Calculated properties

near-interface Ge vacancy in SiO₂/Si₀.₅Ge₀.₅(001) (Si₀.₅Ge₀.₅ pseudomorphic to Si), in the Si₀.₅Ge₀.₅, 2.1 Å away from interface 1, site bonded to 2 germanium and 2 silicon atoms by DFT (r2SCAN) (remark: one site in one model; the defect moves or rebonds away from this site; includes a wider rearrangement of the stack; the carrier is trapped on other atoms nearby; its rebonding leaves an atom further out short of a bond; the same calculation in HSE06 missed its lab check) -> effective correlation energy U for defect charge q = 0 0.52 eV, effective correlation energy U for defect charge q = -1 0.28 eV
reaction Mo(N(CH3)2)4* → Mo(N(CH3)2)3* + N(CH3)2* on Si-terminated tetragonal MoSi2(112) precovered with 1.2 N(CH3)2 per nm², 1.65 nm² surface supercell by rev-vdW-DF2 (remark: this method missed its lab check on clean surfaces' barriers; the saddle has no imaginary mode on a rigid slab; the barrier may be too low, as DFT didn't follow the whole path) -> E_TS − E_IS, with the adsorbed reactant as initial state 0.01 eV, reverse barrier height, E_b,rev, from products at infinite separation on the surface 2.43 eV, apparent activation energy relative to the gas-phase reactant -3.19 eV
the reactant complex of the gas-phase abstraction ZrCl4 + GeH3 → ZrCl3 + GeH3Cl, doublet by PW6B95-D3(BJ)//ωB97X-D3(BJ) (remark: not checked against measurements) -> enthalpy minus the summed enthalpies of the isolated reactants, all at 298 K -24.9 kJ mol⁻¹
bare AlAs(110), reaction GaCl3(g) → GaCl2* + Cl* (dissociative adsorption; GaCl2 goes to the As atom and Cl to the Al atom) at two bonded surface atoms (bare Al and bare As), 1.36 nm² surface cell by r2SCAN+rVV10 (remark: the saddle may be that of another motion; charges from the smooth valence density) -> Bader charge summed over the atoms from the gas phase, transition state -0.90 e
gaseous Y(MeCp)3, name: tris(methylcyclopentadienyl)yttrium by binary-encounter-Bethe (BEB) theory on G0W0 levels//ωB97X-D3(BJ) (remark: not checked against measurements) -> Maxwellian-averaged ionization rate coefficient at an electron temperature of 2 eV 2.9e-15 m³/s, Maxwellian-averaged ionization rate coefficient at an electron temperature of 3 eV 1.7e-14 m³/s, Maxwellian-averaged ionization rate coefficient at an electron temperature of 5 eV 8.7e-14 m³/s, Maxwellian-averaged ionization rate coefficient at an electron temperature of 10 eV 3.9e-13 m³/s
the aqueous cleavage of the In-As bond of In(OH)2(H2O)-AsH2 (a cluster model of InAs) by HF, 6 further explicit waters, etchant at 1 mol/L, an alternative to the lowest path found, a path on which the metal first binds the new group by ωB97M-V/C-PCM//B3LYP-D4 (remark: this method missed its lab check; rough, as a constrained structure stands in for a saddle; the metal has fewer neighbors than in many solids, so may react far more easily than its film; the metal may hold too few waters; ωB97M-V's barriers on metals are below measured ones) -> Gibbs energy of activation at 25 °C taken as the largest increase from the reactants or any preceding minimum 111.9 kJ mol⁻¹
amorphous In-Ga-Zn oxide (In:Ga:Zn = 5:1:6), O atom (bonded to 2 In and 1 Zn; 3.35 Å from the defect) at an O vacancy holding one H (charge -1; as H on metal; the missing O was bonded to 1 In, 1 Ga and 2 Zn; nearest metals Ga at 1.5 Å, Zn at 1.9 Å, In at 2.0 Å, Zn at 2.7 Å and Zn at 2.8 Å) by DFT (r2SCAN) (remark: such values missed their lab check; a learned potential made the glass; it may ionize in a larger cell; metals trap two of the electrons, and in HSE06 such forms are almost never as stable as charge +1) -> ¹⁷O quadrupole coupling C_Q (eQV_zz/h) 4.53 MHz, asymmetry parameter η of the electric field gradient tensor 0.54
MoC (P-6m2), Ta migration by the vacancy mechanism, on Mo's site, paired with a vacancy of Mo by DFT (r2SCAN) -> Bader charge on Ta in the most stable configuration 1.89 e, local magnetic moment on Ta in the most stable configuration 0 Bohr magnetons, ground-state relaxation volume 0.0 Å3, nearest tantalum-carbon separation in the lowest-energy state 2.19 Å, nearest tantalum-molybdenum separation in the lowest-energy state 2.82 Å
bare rutile TiO2(110), ordered monolayer of the thiol C2H6S (R-SH → RS* + H*, R = ethyl, H* on a surface anion), 3.49 molecules per nm², 2 per cell by optB88-vdW on rev-vdW-DF2 geometries (remark: not checked against measurements; sensitive to the slab's thickness; protons moved, so the layer isn't quite the equation's product) -> reaction energy per molecule relative to the uncoated surface and gas-phase molecules (negative = favorable) -1.15 eV
O-vacancy diffusion along the (100) twin boundary in m-ZrO₂, in the 0 charge state by DD-PBE0 (remark: the same calculation in r2SCAN missed its lab check; not relaxed in its magnetic state) -> migration barrier along [001] 1.56 eV
clean Cu(111) + 4.6 O/nm², recoil ejection of O from the surface, 0.66 nm² slab at 0 K, outermost O launched along the outward normal, 3 bonds to substrate Cu by DFT (r2SCAN) -> mean oxygen-copper bond length to the surface before the kick 1.86 Å, q(O) of the kicked atom (Bader partitioning, before recoil) -0.94 e, mean Bader charge on the bonded Cu neighbors before the kick 0.26 e
shorted capacitor of tetragonal (P42/nmc) ZrO2 (100) between O-ended IrO2(100) electrodes, 8 cation planes thick, clamped to the polar phase's lattice, pseudocubic indices, fourfold axis in the plane along the polar phase's long axis, rutile IrO2 strained to fit the film, single domain by PBEsol on r2SCAN+rVV10 geometries (remark: the same calculation in HSE06 missed its lab check) -> (φ_n,top + φ_n,bottom)/2 2.01 eV, mean Schottky barrier for holes at the two interfaces 1.94 eV
amorphous oxide with a metal composition of In:Ga:Zn = 3:1:1, O atom (bonded to 3 In and 1 Ga at 1.87 to 2.35 Å), pristine structure from quench run 7 by DFT (r2SCAN) (remark: such values missed their lab check; a learned potential made the glass) -> ¹⁷O quadrupole coupling C_Q (eQV_zz/h) 3.32 MHz, asymmetry parameter η of the electric field gradient tensor 0.64
cubic scandium oxide, scandium-site vacancy, scandium site having 6 oxygen neighbours, mean distance 2.12 Å, excess of spin-up over spin-down worth 1 μB at charge 0 and 0 μB at charge -1 by HISS (remark: one charge is never the lowest (negative U); such values missed their lab check) -> E_rel (q = 0, from the q = -1 geometry) 1.67 eV, Huang–Rhys factor for lattice relaxation after the charge-state change -1 → 0, evaluated in charge state 0 30, 1D effective phonon energy ħΩ, charge 0, 0/-1 CCD 52 meV, E_rel (q = -1, from the q = 0 geometry) 1.70 eV, Huang–Rhys factor for lattice relaxation after the charge-state change 0 → -1, evaluated in charge state -1 32, 1D effective phonon energy ħΩ, charge -1, 0/-1 CCD 50 meV
AlN with dual cation substitution by Sr (25%) and Ti (25%) in the layered-hexagonal (h-BN-type) phase, layers held planar, fully relaxed, single Al₂₄Sr₁₂Ti₁₂N₄₈ SQS by r2SCAN+rVV10 -> effective CN of Al 3.9, average length of bonds to Al 1.941 Å, effective CN of Sr 4.7, average length of bonds to Sr 2.432 Å, effective CN of Ti 3.9, average length of bonds to Ti 1.965 Å
MgO (Fm-3m), Fe migration by the interstitial mechanism, path: the lowest for long-range travel, charge +2 by hybrid DFT (HSE06) (remark: a rival form or path lies close; the supercell may bias an open shell's anisotropy; not checked against measurements) -> strain derivative of the migration barrier for biaxial strain in the (001) plane (tensile positive), minimum over orientations -151 meV/%, dE_m/dε for in-plane biaxial strain, (001) plane (ε > 0 in tension, max. over orientations) 62 meV/%, min. dE_m/dε over orientations (uniaxial stress ∥ [110], tensile ε > 0) -72 meV/%, maximum strain derivative of the migration barrier over orientations, uniaxial stress along [110] (tensile strain positive) 31 meV/%
surface reaction AlCl₃* → AlCl₂* + Cl* on aluminum-terminated RuAl(100) precovered with 2.5 acac/nm², 1.61 nm² cell, acac: acetylacetonate by rev-vdW-DF2 (remark: the saddle has no imaginary mode on a rigid slab) -> stretched Al-Cl bond length in the TS geometry (bond breaking) 4.28 Å, net charge on the adsorbate at the saddle point (Bader partitioning) -0.06 e, zero-point vibrational energy correction to the forward reaction barrier 0.00 eV
reaction Cu(cyclo[CCHCHCHCH])* → Cu* + cyclo[CCHCHCHCH]* on Al/Cu-terminated η2-CuAl(001) (axes b < c < a) by rev-vdW-DF2 (remark: this method puts whole depositions too far uphill) -> energy change of the surface reaction, each species adsorbed on its own 0.02 eV
amorphous form of Ga₂O₃, O atom (bonded to 3 Ga; 2.94 Å from the defect) at an O vacancy (charge +2; the missing O was bonded to 3 Ga; nearest metals Ga at 1.8 Å, Ga at 2.1 Å, Ga at 2.4 Å, Ga at 2.8 Å and Ga at 3.3 Å) by HSE06 on r2SCAN geometries (remark: such values missed their lab check; a learned potential made the glass; the structure isn't a minimum in HSE06; includes a lasting rearrangement of the glass; the sign means little, as η is near 1) -> ¹⁷O quadrupole coupling C_Q (eQV_zz/h) 4.78 MHz
p(2×2) buckled-dimer reconstruction of clean Ge(100), band of the Hf-N stretch of N bonded to two C, Ge and Hf (mixed with the skeletal bend at N bonded to two C, Ge and Hf; skeletal bend at Ge bonded to three Ge and N; one mode per cell) at the reacting site after the step Hf(NMe2)4 → Hf(NMe2)3* + NMe2*, 1.3 nm² supercell by r2SCAN+rVV10 (remark: not checked against measurements; the product may have lower forms) -> infrared intensity per cell for polarization perpendicular to the surface 1.6 km/mol
iridium (Fm3̄m, cubic), (111) cleavage through a layer of interstitial H, hydrogen sheet concentration 7.82/nm², equivalent to 1 in every 2 primitive planar cells, neutral supercell, split at an interlayer distance of 2.22 Å by PBEsol on rescaled r2SCAN geometries -> segregation energy per H atom from the bulk to the relaxed fracture surface (negative for an embrittler) -1.42 eV, relative change in relaxed W_sep vs. the pure crystal -33.6 %
Sn monomer at a close-packed step on W(110) by transition-state theory on r2SCAN+rVV10 (remark: this method missed its lab check on barriers; the slab's magnetism may be an artefact) -> Γ_hop per path on the terrace at 25 °C 11000 s⁻¹, Γ_hop per path on the terrace at 100 °C 510000 s⁻¹, Γ_hop per path on the terrace at 250 °C 4e+07 s⁻¹, Γ_hop per path on the terrace at 400 °C 4.6e+08 s⁻¹
purple plague (Fm3̄m, cubic), nickel substituting for aluminum, Δμ_i ≤ 0 and vacancy E_f ≥ 0 as the only bounds on the rich limits, no limits from other compounds by DFT (r2SCAN) (remark: not checked against measurements) -> heat of solution of bulk nickel at the Au-rich limit 0.63 eV, heat of solution of bulk nickel at the Al-rich limit 1.36 eV
non-crystalline In-Zn oxide of metal composition In:Zn = 1:2, O atom (bonded to 1 In and 3 Zn; to 4 Zn without the defect; 2.26 Å from the defect) at an O vacancy (charge +2; the missing O was bonded to 2 In and 1 Zn; nearest metals In at 2.1 Å, Zn at 2.2 Å, In at 2.3 Å, Zn at 2.6 Å and Zn at 3.2 Å) by HSE06 on r2SCAN geometries (remark: such values missed their lab check; a learned potential made the glass) -> ¹⁷O quadrupole coupling C_Q (eQV_zz/h) -2.36 MHz